| crystal | case | theory | remark | result |
|---|---|---|---|---|
| Ni adatom on free-standing h-BN monolayer containing a four-atom nanopore (one N and its three nearest neighbours) with one H attached to each of its 6 rim atoms | at the transition state for passing through | r2SCAN+rVV10 | - | d_⊥ from the sheet mid-plane 1.12 Å; atoms-in-molecules (AIM) charge on Ni 0.17 e; Hirshfeld moment on Ni 0.11 Bohr magnetons; net spin moment 0.0 Bohr magnetons |
| 1T-PtSe2 monolayer, free-standing, with adjacent upper-face and lower-face Se vacancies at minimum separation and one Ga atom | where it lands | r2SCAN+rVV10 | this method missed its lab check | d_⊥ from the sheet mid-plane 0.90 Å |
| single Cd atom on freestanding 1H-phase WSe2 monolayer with both Se atoms removed from each of two neighbouring columns | at the transition state for passing through | r2SCAN+rVV10 | - | d_⊥ from the sheet mid-plane 3.77 Å; atoms-in-molecules (AIM) charge on Cd 0.06 e; Hirshfeld moment on Cd 0.00 Bohr magnetons; net spin moment 0.0 Bohr magnetons; d_min(Cd–Se) 3.60 Å; d_min(Cd–W) 4.05 Å |